First-principles data

According to transition-state theory on ωB97M-V//r2SCAN+rVV10, the reaction [C4H4N]* + Hf(NMe2)4 → NMe2* + [C4H4N]Hf(NMe2)3 (Hf(NMe2)4 = tetrakis(dimethylamido)hafnium) at a full inhibitor layer of pyrrole (bound by pyrrole + OH* → C4H4N* + H2O; 3.3 per nm²), less one molecule per cell, on amorphous HfO2 with 6.7 OH/nm² (1.19 nm² cell, gas at 10 Pa) (remark: not checked against measurements; from a constrained structure, not a true saddle; one patch of a glass that a learned potential made; the products lie above the transition state; with estimated vibrations) has a log10 k_fwd (k_fwd in s⁻¹, adsorbed reactant) at 250 °C of 2.6.
At the transition-state theory on rev-vdW-DF2//r2SCAN+rVV10 level, the reaction RuO4 → RuO4* (between the inhibitors) at a full inhibitor layer of 1-hexyne (bound by BuCCH → C6H9* + ½ H2; 6.3 per nm²), less one molecule per cell, on clean Ru(0001) (1.57 nm² cell, gas at 10 Pa) (remark: not checked against measurements; from a constrained structure, not a true saddle; the adsorbed precursor is ionized, so this holds only at about one per cell; the top may be a constrained point on the way into the layer; with estimated vibrations) shows a log10 k_fwd (k_fwd in s⁻¹, adsorbed reactant) at 250 °C of 8.4.